First-principles data

Task: estimate the rev-vdW-DF2 result for WSSe bilayer, AbA AbA stacked, layers Se-W-S (lower) and S-W-Se (upper) counted from the bottom (anion sites in capitals, lowest plane first, at a biaxial strain of -4%) (remark: not checked against measurements; sensitive to the choice of valence shells).
Answer: energy measured from that of the AbA BcB registry 64.71 meV per unit cell and van der Waals gap (distance between facing atomic planes) 3.633 Å

Q: What does LDA give for MoSSe bilayer, AbA AbA stacked, layers Se-Mo-S (lower) and S-Mo-Se (upper) counted from the bottom (anion sites in capitals, lowest plane first, at a biaxial strain of -4%) (remark: not checked against measurements)?
A: The energy measured from that of the AbA BcB registry is 64.55 meV per unit cell and the van der Waals gap (distance between facing atomic planes) is 3.657 Å.

Task: estimate the LDA result for a bilayer of H-MoSTe (Te-Mo-S from the bottom) on H-MoSTe (S-Mo-Te from the bottom) midway between AbA BcB and AbA CaC stacking (sites lettered from the bottom, anions in capitals) (remark: not checked against measurements).
Answer: energy measured from that of the AbA BcB registry 16.34 meV per unit cell and van der Waals gap (distance between facing atomic planes) 3.669 Å